Simulation summary

Formula; Symmetry; Functional; Result
GaAlSb2; Cm; PBE+D3(BJ); "DOS within ~0.2 eV of EF 0.391 states/eV per atom; mean Fermi speed 9.172 10⁵ m/s"
orthorhombic InPO4; Cmmm; PBE; "speed of sound (shear waves, polycrystal) 3.999 km s⁻¹; ΘD (elastic) 610.7 K"